| Formula | Space group | Case | Functional | Result | experimental value |
|---|---|---|---|---|---|
| SrZrB2O6 | #148 | - | Boltzmann equation in r2SCAN | proportion of κL due to wave-like phonon tunnelling at 300 K (Boltzmann equation, r2SCAN) 6.34 %; r2SCAN Boltzmann-transport lattice thermal conductivity anisotropy (highest/lowest direction) at 300 K 1.51; smallest principal value of the lattice thermal conductivity tensor at 300 K from the Boltzmann transport equation with r²SCAN 3.44 W/(m·K); mean phonon Γ/ω (r2SCAN, 300 K) 2.3 %; average lattice thermal conductivity at 300 K from the Boltzmann transport equation with r2SCAN 4.62 W/(m·K) | - |
| AgAlS2 (silver aluminium sulfide) | #156 | - | r2SCAN+rVV10 | magnetic moment 0.00 μB per atom | - |
| TlTi3C (100) surface | #221 | - | r²SCAN | surface energy per unit area 1.87 J m-2 | - |
| CdAg2SiTe4 | #121 | temperature: 300, bands: hse06, carriers: holes, doping: 19 | AMSET without the carriers' screening of phonons (r2SCAN's bands fitted to HSE06's, with spin-orbit coupling) | hole mobility at 300 K (AMSET) 117 cm²/Vs; hole mobility μh at 300 K along the second-highest-mobility axis (AMSET) 128 cm²/Vs; fraction of hole scattering due to polar phonons in the pure crystal at 300 K 96 %; Fröhlich scattering rate for holes in the pristine material at 300 K 31.7 per ps; AMSET-calculated mobility at 300 K for a hole concentration of 10¹⁹ cm⁻³ 64 cm²/Vs; AMSET electrical conductivity at 300 K for a hole concentration of 10¹⁹ cm⁻³ 103 S/cm | - |
| Zn2BaGe2 (103) surface | #139 | - | r²SCAN | surface energy per unit area 0.61 J m-2 | - |
| BaBi2O6 | P-31m | - | HSE | calculated smallest direct gap 2.85 eV; calculated energy gap including spin-orbit interaction 2.84 eV | optical gap 2.6 eV (diffuse reflectance), optical gap 1.93 eV (diffuse reflectance) |
| CuHoPbSe3 | #62 | - | r2SCAN+rVV10 | volume per atom 23.6 Å³/atom | - |
| Rh6NaSb4 | #187 | - | r2SCAN+rVV10 | modulus of rigidity (G) 52 GPa; E 140 GPa | - |
| calcium-ferrite-type CaGa2O4 | Pnma | - | r²SCAN | magnetic moment 0.00 μB per atom | - |
| ZnCdMg14O16 | #123 | - | r²SCAN | r2SCAN-BTE κl ∥ a at 300 K 15.60 W/(m·K); lattice thermal conductivity along the b axis at 300 K (BTE, r2SCAN) 15.60 W/(m·K); lattice thermal conductivity κL in the c direction at 300 K from the phonon BTE with the r2SCAN functional 15.94 W/(m·K); phonon MFP at 50% of cumulative κL at 300 K from the Boltzmann transport equation with r2SCAN 163.5 nm; isotopically pure average lattice thermal conductivity at 300 K (r2SCAN, BTE) 16.21 W/(m·K); four-phonon (4ph) share of scattering among the phonons responsible for heat transport at 300 K from the Peierls–Boltzmann equation in r2SCAN 4.5 % | - |
| GaHg2AgS4 | #121 | - | HSE | volume per atom 23.8 Å³/atom | - |
| CoW2B2 | #71 | - | r²SCAN | magnetic moment 0.00 μB per atom | - |
| XeF2N2O4 | #2 | - | HSE | calculated smallest direct gap 4.02 eV | - |
| TaB (tantalum monoboride) | #63 | (131)-oriented surface | r²SCAN | surface energy per unit area 3.62 J m-2 | - |
| AlRh4Mg3 | #229 | - | r²SCAN | enthalpy of formation -0.68 eV/atom | - |
| SnGa4Se8 | #160 | - | HSEsol | calculated band gap Eg 0.50 eV | - |